Computed values

| Crystal | Symmetry | experimental value | Method | Remark | Result |
|---|---|---|---|---|---|
| CoF2 | P-3m1 | CoF2 (rutile, P42/mnm): formation enthalpy = -665.3 kJ/mol | r²SCAN+rVV10 | - | formation energy from the elements -2.17 eV atom⁻¹ |
| KGdGeTe4 | P21 | - | r²SCAN | - | theoretical Eg (direct) 0.99 eV |
| MnHfO3 | Cmcm | - | r²SCAN+U | - | magnetic moment per atom 0.00 μB/atom |
| Ba4Au3Tl | Im-3m | - | PBE | - | magnetic moment per atom 0.00 μB/atom |
| LiMg2Mn3O8 | Cm | - | r²SCAN+U | the magnetic order is undecided | magnetic moment per atom 0.71 μB/atom |
| SrAlNbO5 | C2/c | - | r²SCAN | - | average volume per atom 13.3 Å^3/atom |
| UAu3Al4 | P4/mmm | - | r²SCAN | - | average volume per atom 19.4 Å^3/atom |
| Y2Te3 | Pnma | - | HSE06 | - | theoretical bandgap 0.60 eV |
| NaNiVF6 | R3 | - | r²SCAN+U | - | site magnetic moment (max.) 1.76 Bohr magnetons; magnetization 0.00 T; energy advantage of parallel spin alignment over the best alternative arrangement -3 meV per magnetic atom |
| δ-AlO(OH) | Pmn21 | density = 3.533 g/cm³ (δ) | PBE0 | - | theoretical Eg (direct) 8.55 eV; ρ 3.55 g/cm3 |
| Al3V3O8 | R-3m | - | r²SCAN+U | - | ρ 4.37 g/cm3 |
| CoNi | P4/nmm | - | r²SCAN | - | formation energy from the elements 0.00 eV atom⁻¹ |
| SmCuP2 | I4/mmm | - | PBE | - | formation energy from the elements -0.87 eV atom⁻¹ |
| AgCdVO4 | I-4 | - | r²SCAN | - | modulus of rigidity 8 GPa; modulus of elasticity in tension 22 GPa |
| BaLa2CoS5 | I4/mcm | - | r²SCAN | - | ρ 4.86 g/cm3; formation energy with respect to competing phases -24 meV per atom; atomization energy per atom 5.35 eV atom⁻¹ |
| EuPdAu4 | R3m | - | r²SCAN | - | ρ 14.79 g/cm3; formation energy with respect to competing phases -34 meV per atom; atomization energy per atom 3.88 eV atom⁻¹; electronic DOS g(EF) 0.40 per eV per atom |